DFT results

| formula | space group | system | theory | remark | result |
|---|---|---|---|---|---|
| AgMgGaSe3 | Cm | Se vacancy, site 2a at 0.5 0 0.72, in the growth that favours it most | r2SCAN+rVV10 with HSE06 band edges | - | defect formation enthalpy with the Fermi energy at midgap 1.60 eV |
| scheelite-type GeO₄Zr | - | F-on-O substitution (F_{O}) | HSE06 hybrid DFT | - | (−/+) charge transition level above the VBM 4.66 eV; (−/+) charge transition level below the CBM 1.12 eV |
| TaVB3 | Cmcm | (110) surface, ending in Ta over V | r2SCAN meta-GGA | - | direction-averaged surface stress (tensile positive) 2.9 N/m |
| AlNO₂Zn₂ | Cmc2₁ | vacancy on the O sublattice (V_{O}), in equilibrium with the phases into which the crystal would decompose | r2SCAN with HSE06 band edges | further charges may be stable | defect formation enthalpy with the Fermi energy at midgap 1.63 eV |
| CuMn₃O₁₆P₄ | Pm | - | r2SCAN+U | - | spontaneous magnetization 0.44 T; Fermi-level spin polarization 100 % |
| Ba₅SnTe₆ | C2/m | F-on-Te substitution (F_{Te}), site 8j at 0.24 0.34 0.74 | r2SCAN+rVV10 with HSE06 band edges | - | unpaired electron count at charge +1 0.00; unpaired electron count at charge 0 1; unpaired electron count at charge -1 0.00 |
| CsF₄Sb(010) | Pbam | terminated by 2 F, with a half layer of Sb and 2 F beneath, from the bulk band edges | r2SCAN meta-GGA | - | CBM depth below vacuum 2.15 eV |
| Al₃GaN₄ | P4̄3m | vacancy on the N sublattice (V_{N}), in the growth that favours it most | r2SCAN with HSE06 band edges | - | energy of formation for net charge +3 with the electron chemical potential at the VBM -1.01 eV; energy of formation for net charge +2 with the electron chemical potential at the VBM -0.41 eV; energy of formation for net charge +1 with the electron chemical potential at the VBM 0.48 eV; energy of formation for net charge 0 with the electron chemical potential at the VBM 4.38 eV; energy of formation for net charge -1 with the electron chemical potential at the VBM 8.86 eV; energy of formation for net charge -2 with the electron chemical potential at the VBM 14.02 eV |
| Cs₂InP₂Rb | Ibam | vacancy on the In sublattice (V_{In}) | HSE06 hybrid DFT | - | (2+/3+) charge transition level above the VBM 0.19 eV; (2+/3+) charge transition level below the CBM 1.37 eV; (+/2+) charge transition level above the VBM 0.57 eV; (+/2+) charge transition level below the CBM 0.99 eV |
| B₂BaF₂O₆Zn₃(0001) | P3̄ | terminated by a half layer of Ba, with F beneath | r2SCAN meta-GGA | - | shift of the outer Ba atoms toward the vacuum, relative to the slab midplane -0.30 Å |
| Al₃GaSb₄ | P4̄3m | O-on-Sb substitution (O_{Sb}), in the growth that favours it most | r2SCAN+rVV10 with HSE06 band edges | further charges may be stable | defect formation enthalpy with the Fermi energy at midgap 3.35 eV |
| thortveitite-type O₇V₂Zn₂(010) | - | Zn-terminated, with 2 O beneath | r2SCAN meta-GGA | - | computed Eg,surf 2.28 eV |